DFT results

formula; symmetry; case; functional; remark; result
ordered W0.5Mo0.5Te2; -; Br-for-Te substitution (next to 2 Mo and 1 W) in a sheet, 6.25% Br-doped; DFT-HSE06; -; "computed widest gap near the Fermi level 1.227 eV; computed gap between filled and empty levels 0.000 eV"
Sn; P63/mmc; (0001) surface, 22.6 Å film, hydrogen-capped; DFT-PBE; -; work function 4.65 eV
Hf2TiS6; C2/m; neutral Ti-on-Hf antisite, 27-atom cell; DFT-r2SCAN; -; "computed widest gap near the Fermi level 0.685 eV; computed gap between filled and empty levels 0.685 eV"
rhombohedral PtHg2GaPb2; R-3m, #166; neutral Pb vacancy, calculated in a cell of 24 atoms; DFT-PBE; -; density of states within about 0.4 eV of the Fermi level 0.426 states/eV per atom
fcc cobalt; -; (001) surface plane, 10.4 Å thick layer; DFT-PBEsol; -; "mean distance to the nearest neighbour 2.414 Å; distance between the film's outermost nuclei 8.560 Å; shortest distance between two atoms 2.402 Å"
hexagonal Cu2GaBi; P-6m2, #187; Ge-for-Bi substitution, 1-in-8 replacement; DFT-PBEsol; -; substitution energy -0.16 eV
triclinic ordered In2Te1.5S1.5; P1, #1; -; optB86b-vdW; doubtful; hole mass (harmonic mean over directions) 0.296 m_e
B33 ZrNi; Cmcm, #63; (001) surface plane, 12.2 Å thick layer; PW91; doubtful: it includes the strain energy of another functional's geometry; surface energy 1.86 J/m2
hexagonal niobium diselenide; P63/mmc, #194; neutral Se vacancy (site 1 of 2), calculated in a cell of 36 atoms; PBE+D3(BJ); -; "mean outward shift of the defect site's first shell of neighbours 0.303 Å; largest shift of a host atom 0.349 Å"
tetragonal HfNi2Si2; I4/mmm, #139; (100) surface plane, 9.3 Å thick layer; WC; doubtful: it includes the strain energy of another functional's geometry; surface energy 2.60 J/m2
WN; P63mc; (10-10) surface, 10.0 Å film; DFT-PBEsol; -; density of states within about 0.4 eV of the Fermi level 0.602 states/eV per atom
orthorhombic Ru2Ir; Immm, #71; (100) surface plane, 9.5 Å thick layer; DFT-PBE; -; "mean distance to the nearest neighbour 2.608 Å; distance between the film's outermost nuclei 7.876 Å; shortest distance between two atoms 2.569 Å"